Simulation summary

## C, substitutional F atom in a sheet, in-plane biaxial strain ε = +3.2%, substitution fraction 1/32
DFT-PBE results
ionization potential (IP): 4.88 eV

## AlGaNP(11-20) surface (space group No. 156), 8.7 Å slab
HSE03 results
ionization potential (IP): 5.30 eV

## MoS6W2, two-dimensional structure
DFT-PBE results
ionization potential (IP): 5.66 eV

## wurtzite InSb (space group P63mc), (10-10) surface, 12.1 Å film
hybrid DFT (HSE06) results
ionization potential (IP): 4.91 eV
lab value: InSb (F-43m): ionisation energy 4.9 eV

## ordered Si0.5Ge0.5(100) surface (space group No. 40), H-terminated 3.9 Å slab
DFT (r2SCAN) results
ionization potential (IP): 5.14 eV

## w-InN(10-10) surface, 12.3 Å slab
hybrid DFT (HSE06) results
ionization potential (IP): 5.70 eV

## SSeSnZn (space group No. 160), two-dimensional structure, 2 layers thick
rVV10 results
remark: doubtful
ionization potential (IP): 5.32 eV

## MoSe3TeW (space group No. 10), two-dimensional structure, layer count 1
DFT-PBE results
remark: doubtful
ionization potential (IP): 4.83 eV

## CuPt-ordered InAs0.5Sb0.5(11-20) surface (space group No. 160), 4.5 Å slab
DFT-PBEsol results
ionization potential (IP): 4.96 eV

## chalcopyrite CdGeP2(110) surface (space group No. 122), 6.1 Å slab
DFT-PBEsol results
ionization potential (IP): 5.45 eV

## In2SeS (space group R3m), sheet, 2 layers
DFT-PBE results
remark: doubtful
ionization potential (IP): 6.04 eV

## CuPt-ordered Ga2AsSb (space group R3m), (11-20) surface, 8.3 Å film
DFT-PBEsol results
ionization potential (IP): 4.73 eV

## GaAlAsP (space group Cm), (010) surface, 17.7 Å film
r2SCAN+D4 results
ionization potential (IP): 5.55 eV

## chalcopyrite AgInS2(110) surface, 8.4 Å slab
DFT-PBE results
ionization potential (IP): 5.85 eV

## monoclinic Ga2S3(010) surface, 13.1 Å slab
DFT-PBE results
ionization potential (IP): 6.17 eV

## Al2As5B3(100) surface (space group No. 5), 8.2 Å slab
DFT-PBE results
ionization potential (IP): 4.61 eV

## Bi2Se2Te, two-dimensional structure
DFT-PBE results
ionization potential (IP): 5.95 eV

## ordered Ga0.5Al0.5Te (space group No. 156), two-dimensional structure, 2 layers thick
r2SCAN+D3(BJ) results
ionization potential (IP): 5.43 eV

## cubic Mg2Sn(111) surface, 7.9 Å slab
DFT-PBEsol results
ionization potential (IP): 3.59 eV

## MgO2Sn(010) surface (space group No. 11), 5.3 Å slab
DFT-PBE results
ionization potential (IP): 4.44 eV

## K2PtC2, (11-20) film, about 10 Å thick (on the ordered crystal's own axes), with Cs for the outermost K
DFT-PBEsol results
ionization potential (IP): 1.97 eV

## WZ AsGa(10-10) surface, 10.4 Å slab
DFT (LDA) results
ionization potential (IP): 4.96 eV
lab value: AsGa (F-43m): ionisation energy 5.5 eV (photoemission threshold)

## AsGaIn2Sb2(010) surface (space group No. 44), 13.3 Å slab
r2SCAN+D4 results
ionization potential (IP): 4.63 eV

## rutile F2Mg(100) surface (space group No. 136), 11.6 Å slab
DFT-PBEsol results
ionization potential (IP): 9.52 eV